Calculated properties

[r2SCAN+rVV10] α-AlF3 (01-12) surface with one additional AlF3 unit on it, added Al atom (originally bonded to 5 F) carrying 3 I (the surface has 3 F fewer), A = 1.92 nm² per surface cell (remark: a state may be metastable): Bader charge of the Al atom = 2.38 e, total Bader charge of the ligands = -2.11 e, outward displacement of the Al atom = 0.47 Å, length of the Al atom's shortest bond to the surface = 1.83 Å, number of the Al atom's remaining bonds to the surface = 2
[r2SCAN+rVV10] bare α-Al2O3(0001), top Al atom (originally bonded to 3 O) carrying 3 Cl and 2 py (the surface has 3 H on its O atoms; py = pyridine), 1.37 nm² cell (remark: a state may be metastable; crowded by its periodic images): Bader charge of the Al atom = 2.50 e, total Bader charge of the ligands = -2.49 e, outward displacement of the Al atom = 3.34 Å, number of the Al atom's remaining bonds to the surface = 0.0